SrPd3P (C2/m)
functional: DFT-LDA
density of states within about 0.4 eV of the Fermi energy: 0.423 states/eV per atom

GeSi5 (Pmn21), (100) surface, 7.7 Å film, hydrogen-capped
functional: HSE06 hybrid DFT
CBM depth below vacuum: 3.24 eV

La2NSeF (C2/m), (110)-oriented surface, 3.8 Å film
functional: r2SCAN meta-GGA
remark: doubtful: the cells may differ in a second way, such as a distortion that only some of them made, so their differences needn't come from the stated change
calculated minimum direct energy gap: 2.130 eV

Sc3Cu3SiGe2 (P-62m)
functional: DFT (PBEsol)
elastic stiffness c33: 217.1 GPa
elastic stiffness c44: 99.18 GPa
VRH Poisson's ratio: 0.226
polycrystalline longitudinal sound velocity: 6.187 km/s
transverse wave speed cT in a polycrystalline solid: 3.681 km/s
Debye temperature (elastic): 487.1 K